[r2SCAN+rVV10] CaTi8S16 [P-3m1]: layer strain when freed = 0.0 %, layer spacing in the crystal = 12.52 Å, shortest contact between layers = 3.50 Å
[r2SCAN+rVV10] Y4As3 [R-3m]: layer strain when freed = 0.0 %, layer spacing in the crystal = 13.07 Å, shortest contact between layers = 3.93 Å
[r2SCAN+rVV10] Hf2AsTe2 [R-3m]: layer strain when freed = 0.0 %, layer spacing in the crystal = 9.91 Å, shortest contact between layers = 3.98 Å
[r2SCAN+rVV10] YB [R-3m]: layer strain when freed = -1.5 %, layer spacing in the crystal = 7.07 Å, shortest contact between layers = 3.84 Å
[r2SCAN+rVV10] CaAg2F12 [P-4m2]: layer strain when freed = -4.7 %, layer spacing in the crystal = 6.34 Å, shortest contact between layers = 2.58 Å
[r2SCAN+rVV10] InGe6Se8 [R-3]: layer strain when freed = -1.1 %, layer spacing in the crystal = 5.11 Å, shortest contact between layers = 3.45 Å
[r2SCAN+rVV10] LaCeGeCl2 [P3m1]: layer strain when freed = -2.0 %, layer spacing in the crystal = 8.53 Å, shortest contact between layers = 3.40 Å
[r2SCAN+rVV10] zirconium nitride chloride [Pmmn]: layer strain when freed = 0.0 %, layer spacing in the crystal = 8.09 Å, shortest contact between layers = 3.66 Å
[r2SCAN+rVV10] tantalum trisulfide [P21/m]: layer strain when freed = 0.0 %, layer spacing in the crystal = 8.76 Å, shortest contact between layers = 3.65 Å
[r2SCAN+rVV10] CdBr2 [R-3m]: layer strain when freed = 0.0 %, layer spacing in the crystal = 6.29 Å, shortest contact between layers = 3.91 Å
[r2SCAN+rVV10] Sr2CoRuSi2 [P-4m2]: layer strain when freed = -0.3 %, layer spacing in the crystal = 8.55 Å, shortest contact between layers = 4.48 Å
[r2SCAN+rVV10] Hf3Se2 [I4/mmm]: layer strain when freed = -0.2 %, layer spacing in the crystal = 8.41 Å, shortest contact between layers = 3.70 Å
[r2SCAN+rVV10] BaCaZn [P4/nmm]: layer strain when freed = -0.6 %, layer spacing in the crystal = 14.01 Å, shortest contact between layers = 4.74 Å
[r2SCAN+rVV10] Ni3P2Se8 [P-3m1]: layer strain when freed = -3.0 %, layer spacing in the crystal = 6.93 Å, shortest contact between layers = 3.16 Å
[r2SCAN+rVV10] CaMgP2Se6 [R3]: layer strain when freed = 0.0 %, layer spacing in the crystal = 6.78 Å, shortest contact between layers = 3.86 Å
[r2SCAN+rVV10] LaGeI [P-3m1]: layer strain when freed = 0.0 %, layer spacing in the crystal = 11.65 Å, shortest contact between layers = 4.21 Å
[r2SCAN+U+rVV10] Mg3FeCl8 [C2/m]: layer strain when freed = 0.0 %, layer spacing in the crystal = 5.84 Å, shortest contact between layers = 3.73 Å
[r2SCAN+rVV10] RhAsCl2 [P3m1]: layer strain when freed = 0.0 %, layer spacing in the crystal = 7.64 Å, shortest contact between layers = 3.56 Å
[r2SCAN+rVV10] NbSeS [R3m]: layer strain when freed = 0.0 %, layer spacing in the crystal = 6.27 Å, shortest contact between layers = 3.62 Å
[r2SCAN+rVV10] LuSBr [Pmmn]: layer strain when freed = -0.3 %, layer spacing in the crystal = 7.99 Å, shortest contact between layers = 3.84 Å
[r2SCAN+rVV10] Ca2NiGa [R3m]: layer strain when freed = 1.4 %, layer spacing in the crystal = 7.29 Å, shortest contact between layers = 4.22 Å
[r2SCAN+rVV10] Te2Se [P63mc]: layer strain when freed = -0.3 %, layer spacing in the crystal = 6.37 Å, shortest contact between layers = 3.72 Å
[r2SCAN+rVV10] Sn4Te5 [P-3m1]: layer strain when freed = -0.7 %, layer spacing in the crystal = 17.59 Å, shortest contact between layers = 3.88 Å
[r2SCAN+rVV10] Ba3Sr2Mg2Au4 [P-3m1]: layer strain when freed = -0.5 %, layer spacing in the crystal = 19.69 Å, shortest contact between layers = 4.27 Å